Simulation summary

Crystal & Symmetry & Case & Functional & Remark & Result \\
\hline
diffusion of the Al vacancy in bulk CsCl-type RuAl & - & - & r²SCAN & not checked against measurements; not relaxed in its magnetic state & migration barrier 2.61 eV \\
4H-SiC & - & As$_\text{Si}$, 4H structure, k site of the Si sublattice, defect charge +1, 1e20 defects per cm³, phonon-carrier scattering excluded, isotropic average & HSE06 (partly with r2SCAN force constants) + T-matrix and Boltzmann transport & the same calculation in r2SCAN missed its lab check on dopants that give free carriers & lattice thermal conductivity at 300 K (with only the defect's mass change) 240 W/(m K) \\
O vacancy near the interface of amorphous HfO$_{2}$ on single-layer WS$_{2}$ & - & molecular O$_{2}$ reference state, Fermi level at E$_{v}$ of the WS$_{2}$ monolayer, site bonded to 3 Hf lying 4.2 Å into amorphous HfO$_{2}$ from interface 1 & HISS & one site in one model; a lower structure may be missing; not checked against measurements & formation energy (charge +2) 1.48 eV \\
Ru(0001), with a quarter layer of O in hcp hollows (2×2) & - & Si atom (bonded to 3 Cl and Si) of intact adsorbed Si2Cl6, coverage 0.99 per nm² & r2SCAN ΔSCF on r2SCAN+rVV10 geometries & its lab check passed, but had no case like this; at best metastable, as a reacted form is lower & core-level Si 2p3/2 binding energy (from the Fermi level, calibrated to one measured line) 101.62 eV \\
zincblende Ge$_{0.5}$Si$_{0.5}$ & - & Be$_\text{Ge}$, ordered model, q = -2, without phonon-carrier scattering & r2SCAN + T-matrix and Boltzmann transport & this method missed its lab check on dopants that give free carriers; the real, disordered material conducts heat much less well & threshold defect concentration (lowering the lattice thermal conductivity at 300 K by 10%) 1.4e+19 cm⁻³; threshold defect concentration (lowering the lattice thermal conductivity at 300 K by 50%) 1.8e+20 cm⁻³ \\
the reaction N2* → 2 N* on Al/Ni-terminated NiAl(110) & - & - & harmonic transition-state theory on rev-vdW-DF2 & this method missed its lab check on barriers & log10 of the forward rate constant in s⁻¹ (200 °C) -7.8; log10 of the forward rate constant in s⁻¹ (300 °C) -4.4; log10 of the forward rate constant in s⁻¹ (400 °C) -2.0; log10 of the backward rate constant in s⁻¹ (300 °C, per site at unit coverages) -9.4; log10 of the reaction probability per collision from the gas (300 °C) -18.7 \\
amorphous In-Ga-Zn oxide (In:Ga:Zn = 1:3:2) & - & O atom (neighbours Ga at 1.85 Å (which has 4 O), Zn at 2.07 Å (5 O), In at 2.09 Å (5 O); 2.71 Å from the defect) at an O vacancy (charge +1; the missing O was bonded to 2 In, 1 Ga and 1 Zn; nearest metals In at 2.1 Å, Zn at 2.2 Å, In at 2.4 Å, Ga at 3.0 Å and Zn at 3.1 Å) & LAK on r2SCAN geometries & a learned potential made the glass; this form is never the stable one in HSE06 & net s spin on the atom (in its PAW sphere) 0.009 electrons; net p spin on the atom (in its PAW sphere) 0.047 electrons \\
orthorhombic HfO$_{2}$ (Pca21, No. 29) with 6.25% of its cations replaced by Al, one (001) cation plane being filled before the adjacent one is started, and 1.56% of its O sites left vacant to balance the charge & - & stress-free Hf$_{30}$Al$_{2}$O$_{63}$ supercell, uniform ferroelectric switching through the tetragonal phase & PBEsol & the same calculation in r2SCAN+rVV10 missed its lab check; the tetragonal structure is distorted; real films switch at far lower fields & intrinsic coercive field from the path's steepest slope (forward) 15.2 MV/cm; intrinsic coercive field from the path's steepest slope (backward) 9.1 MV/cm \\
MeSH adsorbed on bare CoSi2(111), ending in a Si-Co-Si trilayer & - & coverage 0.91 per nm², intact & rev-vdW-DF2 & - & shortest bond from adsorbate S to surface Co 2.26 Å \\
bare Ru(0001) versus amorphous HfO2 with 6.7 F per nm² & - & initial uptake of RuO4 with no inhibitor, partial pressure of the precursor: 10 Pa & transition-state theory on rev-vdW-DF2//r2SCAN+rVV10 (no better than guessing on published processes) & this method missed its lab check on sticking probabilities; first steps on ideal surfaces, not a film's selectivity; one patch of a glass that a learned potential made; the limits are for a further step that takes 1 s or no time; the slab has a lower form; this approach missed its lab check on selectivity; uptake on Ru(0001) may be too high & lower limit of log10 of the uptake rate on Ru(0001) over that on fluorinated HfO2 (150 °C) 15.3; lower limit of log10 of the uptake rate on Ru(0001) over that on fluorinated HfO2 (250 °C) 13.2; lower limit of log10 of the uptake rate on Ru(0001) over that on fluorinated HfO2 (350 °C) 11.7; upper limit of log10 of the uptake rate on Ru(0001) over that on fluorinated HfO2 (150 °C) 25.0; upper limit of log10 of the uptake rate on Ru(0001) over that on fluorinated HfO2 (250 °C) 23.4; upper limit of log10 of the uptake rate on Ru(0001) over that on fluorinated HfO2 (350 °C) 22.3 \\
Ge-doped polar orthorhombic Hf$_{0.5}$Zr$_{0.5}$O$_{2}$ (Pca2₁) with Ge on 3.12% of cation sites & - & σ = 0, single SQS configuration, Zr$_{16}$Hf$_{15}$GeO$_{64}$ & PBEsol & not checked against measurements & mean optical permittivity 5.32 \\
amorphous In-Ga oxide (In:Ga = 1:5) & - & O atom (bonded to 3 Ga; 3.71 Å from the defect) at an O vacancy (charge 0; the missing O was bonded to 3 Ga; nearest metals Ga at 1.5 Å, Ga at 1.6 Å, Ga at 2.2 Å, Ga at 3.5 Å and Ga at 3.9 Å) & r²SCAN & such values missed their lab check; a learned potential made the glass & quadrupole coupling C_Q of ¹⁷O 4.90 MHz; field-gradient asymmetry η 0.04 \\
the reaction BH3* + Cl* → BH2* + HCl* on Rh(111) precovered with 4.0 Cl per nm² & - & 1.01 nm² cell & optB88-vdW//rev-vdW-DF2 & the same calculation in rev-vdW-DF2 missed its lab check on clean surfaces' barriers; only an estimate, as no saddle converged; the top lies below the separated reactants or products & activation barrier from the separately adsorbed reactants 0.91 eV \\
surface reaction cyclo[CH$_{2}$CH$_{2}$CH$_{2}$CHCH](ads) → cyclo[CH$_{2}$CH$_{2}$CHCHCH](ads) + H(ads) on Ir(111) & - & - & harmonic transition-state theory on RPBE//rev-vdW-DF2 & - & log10 of the forward rate constant in s⁻¹ (200 °C) 8.1; log10 of the forward rate constant in s⁻¹ (300 °C) 9.1; log10 of the forward rate constant in s⁻¹ (400 °C) 9.8; log10 of the backward rate constant in s⁻¹ (300 °C, per site at unit coverages) 7.0; log10 of the reaction probability per collision from the gas (300 °C) -7.7 \\
Zr at the Σ5 (210)[001] symmetric tilt grain boundary in bcc Mo & - & substituting for Mo 2.3 Å from the boundary plane, one solute atom per 0.89 nm² & r²SCAN & this method missed its lab check & segregation energy from a substitutional site in bulk Mo (negative if bound) -0.11 eV \\
e + SnClI$_{3}$ → Cl + SnI$_{3}$+ + 2e (dissociative ionization, gas phase) & - & - & CCSD(T)//ωB97X-D3(BJ) & not checked against measurements & thermochemical threshold energy at 0 K 11.04 eV \\
amorphous HfO2 with 6.7 OH per nm² & - & reaction [C2H5S]* + HfCp(NMe2)3 → NMe2* + [C2H5S]Hf(C5H5)(NMe2)2 (HfCp(NMe2)3 = (cyclopentadienyl)tris(dimethylamido)hafnium) at a full inhibitor layer of ethanethiol (bound by EtSH + OH* → C2H5S* + H2O; 3.3 per nm²), less one molecule per cell,, 1.19 nm² cell & rev-vdW-DF2//r2SCAN+rVV10 & not checked against measurements; one patch of a glass that a learned potential made; the separated products may be too high & reaction energy (from the separated reactants to the separated products) 0.24 eV \\
h-BN & No. 194 & Ag$_\text{i}$ & r2SCAN+rVV10 with HSE06 band edges & a lower state may be missing; less sure for a partly filled d or f shell; the host's gap may be too narrow & transition level above valence band (+1/0) 4.01 eV; transition level below conduction band (+1/0) 1.50 eV; transition level above valence band (0/-1) 4.36 eV; transition level below conduction band (0/-1) 1.16 eV \\
hcp Tl & - & - & RPBE + Boltzmann transport with electron-phonon scattering & the same calculation in r2SCAN missed its lab check on Hall coefficients for a constant mean free path; the phonons aren't converged & ordinary weak-field Hall coefficient at 295 K (negative if electron-like) (field along a) -1.33 ×10⁻¹⁰ m³/C; ordinary weak-field Hall coefficient at 295 K (negative if electron-like) (field along c) -0.437 ×10⁻¹⁰ m³/C; ordinary weak-field Hall coefficient at 295 K (negative if electron-like) (averaged over directions) -1.04 ×10⁻¹⁰ m³/C; phonon-limited Hall mobility at 295 K (from the means over directions) 3.9 cm²/(V s) \\
slab model of the orthorhombic Pbcn ZrO$_{2}$ (011) surface (free-standing, 7 cation layers) & - & bare slab, Miller indices for a 5.0 × 5.6 × 5.2 Å cell & r2SCAN+rVV10 & not checked against measurements; the Pbcn crystal isn't quite a minimum; the film left that phase as it relaxed, and what it became depends on the search & excess stress per face along the cell's 5.03 Å edge (positive if tensile) -4.22 N/m; excess stress per face perpendicular to the cell's 5.03 Å edge (positive if tensile) -1.00 N/m; magnitude of the shear excess stress per face along the cell's 5.03 Å edge 0.28 N/m \\
amorphous Si2N2O with 1.7 NH2, 3.4 OH and 3.4 NH per nm² & - & etch step (*NH)2(*O)Si(OH) + HF(g) → (*NH)(*O)SiF(OH) + *NH2 (HF breaking the Si-N back bond), at the Si that starts bonded to O at 1.62, O at 1.66, N at 1.70 and N at 1.73 Å, whose 1.73 Å bond breaks, 1.18 nm² cell & rev-vdW-DF2//r2SCAN+rVV10 & not checked against measurements; its edge-sharing tetrahedra may be unusually reactive; one patch of a glass that a learned potential made; one site of one small amorphous model; the surface is metastable, as it has a lower form & reaction energy (from the separated reactants to the product) -0.88 eV \\
Al,F-codoped t-ZrO$_{2}$ (P42/nmc) with 6.25% Al on the cation sublattice and 3.12% F on the anion sublattice & - & σ = 0, single SQS configuration, Zr$_{30}$Al$_{2}$O$_{62}$F$_{2}$ & r2SCAN+rVV10 & - & effective coordination number of F 1.8; mean bond length of F 2.060 Å \\
Ta(C$_{2}$H$_{5}$)Cl$_{4}$* + H* -> TaCl$_{4}$* + C$_{2}$H$_{6}$* step on the Al-terminated Al$_{3}$Ta(110) slab & - & - & RPBE//rev-vdW-DF2 & a lower minimum lies just before the saddle & activation barrier from the separately adsorbed reactants 0.36 eV \\
an isolated pair of neutral Co and Sb atoms & - & lowest electronic state found, relative to the separate atoms & scalar-relativistic Hartree-Fock & not checked against measurements & interaction energy (1.3 Å apart) 47.07 eV; interaction energy (1.4 Å apart) 31.54 eV; interaction energy (1.5 Å apart) 21.48 eV; interaction energy (1.6 Å apart) 14.91 eV; interaction energy (1.8 Å apart) 7.063 eV; interaction energy (2 Å apart) 3.361 eV \\